First-principles data

crystal & space group & method & result \\
\hline
ScZr$_4$TiSi$_4$ & P4/m & MS1 & volume 18.3 Å³/atom \\
Mo$_6$SiAs & Pm-3 & hybrid DFT (HSE06) & volume 14.5 Å³/atom \\
Ra3SrO4 & Cmmm & DFT (LDA) & formation energy -2.72 eV/atom \\
Hf2RuCu & P4/mmm & DFT-PBEsol & density 13.14 g/cm³; mean distance to the nearest neighbour 2.776 Å; lattice constant a 3.190 Å; lattice constant c 6.479 Å; mean distance from the Cu site to its 8 nearest neighbours 2.779 Å \\